Computed values

| crystal | theory | remark | result |
|---|---|---|---|
| ZnO grown in a hydrogen ambient (10^0 bar, 800 °C, anion share 1) with Li at a doping level of 10^16 cm⁻³ and given a post-growth anneal at 800 °C | VASP (PBEsol) | hydrogen from H2 or its compound with the anion, whichever gives it the lower chemical potential | EF (T = 300 K) 0.252 eV; EA − EV 0.234 eV; decimal logarithm of the solubility in atoms per cubic centimetre 20.86; dopant chemical potential relative to saturation -1.47 eV |
| Mg-doped cubic GaN (10^16 cm⁻³) grown at 750 °C with an anion share of 0.8 | Our DFT code (r2SCAN) | - | EF (T = 300 K) 0.239 eV; EA − EV 0.127 eV |
| GeO2, doped with 10^15.3 cm⁻³ Al, grown at 1300 °C with anion share 1 and 10^0 bar of hydrogen, annealed at 775 °C | Our DFT code (r2SCAN) | hydrogen from H2 or its compound with the anion, whichever gives it the lower chemical potential | EF (T = 300 K) 0.257 eV; decimal logarithm of the solubility in atoms per cubic centimetre 20.85; dopant chemical potential relative to saturation -2.75 eV |
| AlN, doped with 10^17.9 cm⁻³ Mg, grown at 650 °C with anion share 1 and 10^0 bar of hydrogen | Our DFT code (r2SCAN) | hydrogen from H2 or its compound with the anion, whichever gives it the lower chemical potential | EF (T = 300 K) 0.213 eV; EA − EV 0.309 eV; log10 of the compensating charge concentration in cm⁻³ 14.73 |